DFT results

1. Pt (Fm-3m), cleavage through a sheet of Ru on Pt sites in the (111) plane, 3.72 Ru per nm² or 1 per 4 primitive cells of the plane, neutral cell, cut between atomic planes 2.27 Å apart: PBEsol on rescaled r2SCAN geometries (remark: the same calculation in r2SCAN missed its lab check) segregation energy per Ru atom from the bulk to the relaxed fracture surface (negative for an embrittler) 0.51 eV, relative shift of the relaxed separation work from the pure-crystal value 8.3 %